DFT results

crystal  system  functional  remark  ¹⁷O QCC (C_Q) [MHz]  quadrupolar asymmetry parameter η_Q
InGaZnO4 (amorphous, low density, 5.24 g/cm³)  O atom (bonded to 2 In and 1 Zn; 3.25 Å from the defect) at an O vacancy (charge 0; the missing O was bonded to 2 Ga and 1 Zn; nearest metals Zn at 1.5 Å, Ga at 1.5 Å, Ga at 2.6 Å, In at 3.3 Å and In at 3.8 Å)  DFT (r2SCAN)  such values missed their lab check; a learned potential made the glass; includes a lasting rearrangement of the glass  3.61  0.52